With r2SCAN+rVV10, we obtain for the reaction Ga-O + HCl → Ga-Cl + H-O of one molecule with one Ga-O bond in amorphous InGaZnO4 (at one 1.87 Å bond picked for a low transition state, with the attacked Ga bonded to 5 O, and the leaving O to 2 Ga and 1 Zn at angles of 115° and 123° to the bond, in the product) (remark: a learned potential made the glass; other bonds change too; the molecule falls apart with no barrier; the attacked bond doesn't fully break) a Bader charge of the attacked Ga of 1.95 e, a Bader charge of the leaving O of -1.32 e, a Bader charge of the molecule's Cl of -0.67 e and a Bader charge of the transferred H of 0.64 e.
Calculations on the reaction Ga-O + NH3 → Ga-NH2 + H-O of one molecule with one Ga-O bond in Ga2O3 in the amorphous state (state: pre-reaction complex, site: one bond selected for low TS energy, length: 1.78 Å, attacked Ga neighbours: 4 O, leaving O neighbours: 2 Ga, bond angle at leaving O: 140°) with r2SCAN+rVV10 (remark: a learned potential made the glass; other bonds change too) yield a Bader charge of the attacked Ga of 1.94 e, a Bader charge of the leaving O of -1.32 e, a Bader charge of the molecule's N of -1.33 e and a Bader charge of the transferred H of 0.47 e.